We ran LDA on a neutral H interstitial in hcp Cu [P63/mmc] (36-atom cell, from the pure elements) (remark: doubtful: it includes the strain energy of another functional's geometry) and found that its formation energy is -0.11 eV. When a neutral Hf-site vacancy in CaHfNi2C2 [P-4m2] (24-atom cell, μ_i = μ_i(pure element)) is calculated with r²SCAN, the formation energy is 5.67 eV. We ran LDA on a neutral Sn-site vacancy in α-tin monoselenide [Pnma] (supercell of 32 atoms, under selenium-rich conditions) (remark: doubtful: it includes the strain energy of another functional's geometry) and found that its formation energy is 1.09 eV. We ran GGA-PBE on a neutral H interstitial defect in ordered Zn0.5Cd0.5Al2O4 [F-43m] (28-atom cell, μ_i = μ_i(pure element)) and found that its formation energy is 2.89 eV. When a neutral C interstitial defect in rhombohedral antimony [R-3m] (32-atom cell, μ_i = μ_i(pure element)) is calculated with GGA-PBEsol, the formation energy is 3.68 eV. We ran r²SCAN on a neutral P-site vacancy in ordered In0.5Al0.5P0.5Sb0.5 [R3m] (28-atom cell, μ_i = μ_i(pure element)) and found that its formation energy is 3.23 eV. When a neutral Ca-site vacancy (site 2 of 2) in ordered CaInSb0.25As0.75 [R3m] (24-atom cell, μ_i = μ_i(pure element)) is calculated with RPBE (remark: doubtful: it includes the strain energy of another functional's geometry), the formation energy is 2.32 eV. We ran PET-MAD-S 1.6 (machine-learned potential) on a neutral H interstitial defect in WNb2 [P-3m1] (+1% biaxial strain in the (0001) plane (cubic {111}), 27-atom supercell, W-rich conditions) and found that its formation energy is -0.19 eV. We ran PET-OMat-S (machine-learned potential) on a neutral Te-on-Pt antisite (next to 2 S and 4 Se) in Pt3TeSSe4 [Cm] (27-atom cell, from the pure elements) (remark: doubtful: it includes the strain energy of another functional's geometry) and found that its formation energy is 1.80 eV. When a neutral In-site vacancy (site 3 of 3) in In5Ga2P7 [Cm] (28-atom cell, μ_i = μ_i(pure element)) is calculated with PBE+D3(BJ) (remark: doubtful: it includes the strain energy of another functional's geometry), the formation energy is 3.52 eV. We ran r²SCAN on a neutral Si interstitial in Zr6Co4GeSi5 [Cm] (48-atom cell, from the pure elements) and found that its formation energy is 1.30 eV. We ran PET-OMAD-S (machine-learned potential) on a neutral C interstitial defect in C15 HfMo2 (supercell of 24 atoms, under hafnium-rich conditions) and found that its formation energy is 1.05 eV.